DFT results

formula  space group  case  functional  rise of the most magnetic element's moment at the face [μB]
Co4Mn2TaHfSb4  I-4, tetragonal  -  the study of a magnetic slab (r2SCAN)  0.10
CuMnS2  Cm  -  the study of a magnetic slab (r2SCAN)  0.10
Mn2AsTe  Pna21  face: (1 2 0)  the study of a magnetic slab (r2SCAN)  0.05
ZrCo4Zn  F-43m  -  the study of a magnetic slab (r2SCAN)  0.12
Co2SeS3  P21, monoclinic  -  the study of a magnetic slab (r2SCAN)  0.01
Ta2Mn2Co3NiSb4  C2  face: (1 1 0)  the study of a magnetic slab (r2SCAN)  0.02